We ran PBE0-D3(BJ)//ωB97X-D3(BJ) on the gas-phase dissociative ionization e⁻ + AlMe3(C2H4) → AlMe2(C2H4)⁺ + CH3 + 2 e⁻ (remark: not checked against measurements) and found that its thermochemical threshold energy at 0 K is 8.84 eV.